At the rVV10 level, Cd4S2TeSe (No. 99) shows a ΔE_f of -0.5 eV atom⁻¹.